Computed values

| formula | space group | system | method | remark | formation energy [eV] |
|---|---|---|---|---|---|
| As5 In6 P1 | Cm, no. 8 | neutral arsenic vacancy defect (site 2 of 5), 36-atom cell, from the pure elements | PBEsol | doubtful | 2.37 |
| Si3 Sn1 | R3m, no. 160 | neutral interstitial copper atom, 28-atom cell, Si-rich | PBEsol | - | 1.14 |